## CoRhAsO6 (space group P-31c), at 300 K
r2SCAN+U results
intragrain lattice thermal conductivity along a for a grain size of 100 nm: 11 W/m·K
grain-interior phonon thermal conductivity parallel to b at 100 nm grain size: 11 W/m·K
lattice thermal conductivity along the c axis within a single 100 nm grain: 4.9 W/m·K

## CuCoGaO4 (space group Imma), temperature: 300 K
r2SCAN+U results
intragrain lattice thermal conductivity along a for a grain size of 100 nm: 12 W/m·K
grain-interior phonon thermal conductivity parallel to b at 100 nm grain size: 12 W/m·K
lattice thermal conductivity along the c axis within a single 100 nm grain: 11 W/m·K

## Ba3(PO4)2 (space group R-3m), at 300 K
r2SCAN results
intragrain lattice thermal conductivity along a for a grain size of 100 nm: 1.4 W/m·K
grain-interior phonon thermal conductivity parallel to b at 100 nm grain size: 1.4 W/m·K
lattice thermal conductivity along the c axis within a single 100 nm grain: 1.7 W/m·K

## NiSO4 (space group Cmcm), temperature: 300 K
r2SCAN+U results
intragrain lattice thermal conductivity along a for a grain size of 100 nm: 9.5 W/m·K
grain-interior phonon thermal conductivity parallel to b at 100 nm grain size: 5.8 W/m·K
lattice thermal conductivity along the c axis within a single 100 nm grain: 6.8 W/m·K

## MgAl2Te2Se2 (space group P1), temperature: 300 K
r2SCAN+rVV10 results
intragrain lattice thermal conductivity along a for a grain size of 100 nm: 2.9 W/m·K
grain-interior phonon thermal conductivity parallel to b at 100 nm grain size: 3.1 W/m·K
lattice thermal conductivity along the c axis within a single 100 nm grain: 3.9 W/m·K

## MgMn3O7 (space group R-3), temperature: 600 K
r2SCAN+U results
intragrain lattice thermal conductivity along a for a grain size of 100 nm: 13 W/m·K
grain-interior phonon thermal conductivity parallel to b at 100 nm grain size: 13 W/m·K
lattice thermal conductivity along the c axis within a single 100 nm grain: 2.7 W/m·K

## Ac2GeCl2 (space group P-3m1), temperature: 300 K
r2SCAN+rVV10 results
intragrain lattice thermal conductivity along a for a grain size of 100 nm: 1.9 W/m·K
grain-interior phonon thermal conductivity parallel to b at 100 nm grain size: 1.9 W/m·K
lattice thermal conductivity along the c axis within a single 100 nm grain: 1.2 W/m·K

## Ba3CaF8 (space group I4/mmm), temperature: 300 K
r2SCAN results
intragrain lattice thermal conductivity along a for a grain size of 100 nm: 1.7 W/m·K
grain-interior phonon thermal conductivity parallel to b at 100 nm grain size: 1.7 W/m·K
lattice thermal conductivity along the c axis within a single 100 nm grain: 1.6 W/m·K

## Co2AlO4 (space group Imma), temperature: 300 K
r2SCAN+U results
intragrain lattice thermal conductivity along a for a grain size of 100 nm: 20 W/m·K
grain-interior phonon thermal conductivity parallel to b at 100 nm grain size: 20 W/m·K
lattice thermal conductivity along the c axis within a single 100 nm grain: 18 W/m·K

## NaMnP (space group P4/nmm), at 600 K
r2SCAN results
intragrain lattice thermal conductivity along a for a grain size of 100 nm: 2.8 W/m·K
grain-interior phonon thermal conductivity parallel to b at 100 nm grain size: 2.8 W/m·K
lattice thermal conductivity along the c axis within a single 100 nm grain: 1.1 W/m·K

## MgZrN2 (space group Pnma), temperature: 600 K
r2SCAN results
intragrain lattice thermal conductivity along a for a grain size of 100 nm: 4.9 W/m·K
grain-interior phonon thermal conductivity parallel to b at 100 nm grain size: 9.9 W/m·K
lattice thermal conductivity along the c axis within a single 100 nm grain: 3.9 W/m·K

## KSb2 (space group C2/m), temperature: 300 K
r2SCAN+rVV10 results
intragrain lattice thermal conductivity along a for a grain size of 100 nm: 0.65 W/m·K
grain-interior phonon thermal conductivity parallel to b at 100 nm grain size: 1.4 W/m·K
lattice thermal conductivity along the c axis within a single 100 nm grain: 0.59 W/m·K

## CuSeO4 (space group Pnma), temperature: 600 K
r2SCAN results
intragrain lattice thermal conductivity along a for a grain size of 100 nm: 1.5 W/m·K
grain-interior phonon thermal conductivity parallel to b at 100 nm grain size: 1.4 W/m·K
lattice thermal conductivity along the c axis within a single 100 nm grain: 1.2 W/m·K

## SnGeSe4 (space group P-42c), at 600 K
r2SCAN+rVV10 results
intragrain lattice thermal conductivity along a for a grain size of 100 nm: 0.67 W/m·K
grain-interior phonon thermal conductivity parallel to b at 100 nm grain size: 0.67 W/m·K
lattice thermal conductivity along the c axis within a single 100 nm grain: 0.82 W/m·K

## K3NaTh2O6 (space group C2/c), temperature: 300 K
r2SCAN results
intragrain lattice thermal conductivity along a for a grain size of 100 nm: 1.6 W/m·K
grain-interior phonon thermal conductivity parallel to b at 100 nm grain size: 1.6 W/m·K
lattice thermal conductivity along the c axis within a single 100 nm grain: 1.1 W/m·K

## ZnBeSe2 (space group P3m1), temperature: 300 K
r2SCAN results
intragrain lattice thermal conductivity along a for a grain size of 100 nm: 12 W/m·K
grain-interior phonon thermal conductivity parallel to b at 100 nm grain size: 12 W/m·K
lattice thermal conductivity along the c axis within a single 100 nm grain: 7.0 W/m·K

## CdGaON (space group Pca21), at 300 K
r2SCAN results
intragrain lattice thermal conductivity along a for a grain size of 100 nm: 6.0 W/m·K
grain-interior phonon thermal conductivity parallel to b at 100 nm grain size: 6.2 W/m·K
lattice thermal conductivity along the c axis within a single 100 nm grain: 8.5 W/m·K

## GaTeCl (space group Pnnm), temperature: 600 K
r2SCAN+rVV10 results
intragrain lattice thermal conductivity along a for a grain size of 100 nm: 0.92 W/m·K
grain-interior phonon thermal conductivity parallel to b at 100 nm grain size: 0.30 W/m·K
lattice thermal conductivity along the c axis within a single 100 nm grain: 1.3 W/m·K

## Sr2Sb2O5 (space group Pnma), temperature: 600 K
r2SCAN results
intragrain lattice thermal conductivity along a for a grain size of 100 nm: 0.73 W/m·K
grain-interior phonon thermal conductivity parallel to b at 100 nm grain size: 1.7 W/m·K
lattice thermal conductivity along the c axis within a single 100 nm grain: 1.5 W/m·K

## CaNiSi2O6 clinopyroxene, temperature: 300 K
r2SCAN+U results
intragrain lattice thermal conductivity along a for a grain size of 100 nm: 4.5 W/m·K
grain-interior phonon thermal conductivity parallel to b at 100 nm grain size: 4.1 W/m·K
lattice thermal conductivity along the c axis within a single 100 nm grain: 8.1 W/m·K

## CaZn2Ti2O7 (space group Imm2), temperature: 600 K
r2SCAN results
intragrain lattice thermal conductivity along a for a grain size of 100 nm: 3.6 W/m·K
grain-interior phonon thermal conductivity parallel to b at 100 nm grain size: 2.2 W/m·K
lattice thermal conductivity along the c axis within a single 100 nm grain: 2.5 W/m·K

## Co10Ge3O16 (space group R-3m), at 600 K
r2SCAN+U results
intragrain lattice thermal conductivity along a for a grain size of 100 nm: 3.9 W/m·K
grain-interior phonon thermal conductivity parallel to b at 100 nm grain size: 3.9 W/m·K
lattice thermal conductivity along the c axis within a single 100 nm grain: 3.6 W/m·K

## BaZnTiSe4 (space group P4/nbm), temperature: 300 K
r2SCAN+rVV10 results
intragrain lattice thermal conductivity along a for a grain size of 100 nm: 1.1 W/m·K
grain-interior phonon thermal conductivity parallel to b at 100 nm grain size: 1.1 W/m·K
lattice thermal conductivity along the c axis within a single 100 nm grain: 2.0 W/m·K

## CuScS2 (space group Pnma), at 300 K
r2SCAN results
intragrain lattice thermal conductivity along a for a grain size of 100 nm: 1.4 W/m·K
grain-interior phonon thermal conductivity parallel to b at 100 nm grain size: 1.8 W/m·K
lattice thermal conductivity along the c axis within a single 100 nm grain: 1.3 W/m·K